Calculated properties

compound & symmetry & theory & result \\
\hline
LaMgGa3 & Cmcm, orthorhombic & r2SCAN & mean net atomic charge of La from Bader analysis 1.44 e; mean net atomic charge of Mg from Bader analysis 1.49 e; mean net atomic charge of Ga from Bader analysis -0.98 e \\
cadmium pyroborate & P-1, triclinic & r2SCAN & mean net atomic charge of Cd from Bader analysis 1.40 e; mean net atomic charge of B from Bader analysis 2.42 e; mean net atomic charge of O from Bader analysis -1.53 e \\
Ti2ReZn & P4/mmm, tetragonal & r2SCAN & mean net atomic charge of Ti from Bader analysis 1.31 e; mean net atomic charge of Re from Bader analysis -1.68 e; mean net atomic charge of Zn from Bader analysis -0.94 e \\
Cr3IrN & Pm-3m & r2SCAN & mean net atomic charge of Cr from Bader analysis 1.08 e; mean net atomic charge of Ir from Bader analysis -1.56 e; mean net atomic charge of N from Bader analysis -1.68 e \\
Y2CuO4 & Cmce, orthorhombic & r2SCAN & mean net atomic charge of Y from Bader analysis 2.21 e; mean net atomic charge of Cu from Bader analysis 1.03 e; mean net atomic charge of O from Bader analysis -1.36 e \\
Sc2Pt2GaAl3 & Cm, monoclinic & r2SCAN & mean net atomic charge of Sc from Bader analysis 1.60 e; mean net atomic charge of Pt from Bader analysis -3.45 e; mean net atomic charge of Ga from Bader analysis -0.32 e; mean net atomic charge of Al from Bader analysis 1.34 e \\
CoTaWO6 & P4_2nm, tetragonal & r²SCAN+U & mean net atomic charge of Co from Bader analysis 1.46 e; mean net atomic charge of Ta from Bader analysis 3.05 e; mean net atomic charge of W from Bader analysis 2.92 e; mean net atomic charge of O from Bader analysis -1.24 e \\
Nb12SnSb3 & Pmmm, orthorhombic & r2SCAN & mean net atomic charge of Nb from Bader analysis 0.37 e; mean net atomic charge of Sn from Bader analysis -0.97 e; mean net atomic charge of Sb from Bader analysis -1.14 e \\
K6AtCl5 & C2/m & r²SCAN+rVV10 & mean net atomic charge of K from Bader analysis 0.84 e; mean net atomic charge of At from Bader analysis -0.76 e; mean net atomic charge of Cl from Bader analysis -0.86 e \\
RbCd2F6 & P-31m, trigonal & r2SCAN & mean net atomic charge of Rb from Bader analysis 0.94 e; mean net atomic charge of Cd from Bader analysis 1.58 e; mean net atomic charge of F from Bader analysis -0.68 e \\
chalcopyrite CuGaS2 & I-42d & r2SCAN & mean net atomic charge of Cu from Bader analysis 0.53 e; mean net atomic charge of Ga from Bader analysis 1.30 e; mean net atomic charge of S from Bader analysis -0.92 e \\
Pd5PtZn6 & Immm, orthorhombic & r2SCAN & mean net atomic charge of Pd from Bader analysis -0.45 e; mean net atomic charge of Pt from Bader analysis -0.85 e; mean net atomic charge of Zn from Bader analysis 0.51 e \\